According to TASK, ZnHg3Mg2S6 (space group P3m1, #156) has a calculated bandgap of 1.6 eV. According to PBEsol+DMFT, LTO NiLa2O4 (external pressure of 10 GPa) has a maximum dynamically screened moment of a d shell in the paramagnetic state of 1.768 μB and a largest instantaneous d-electron local moment of 1.842 μB.